Simulation summary

Hf4 Mn1 (space group I4/m), Zr substitutional on Hf (Zr_Hf), on 1 of 20 sublattice sites / r²SCAN+SOC / density of states within about 0.4 eV of the Fermi level 0.910 states/eV per atom
RuRhPt2Al4 (space group P4mm), (110) surface, 6.5 Å film / DFT-PBEsol / surface energy 1.70 J/m²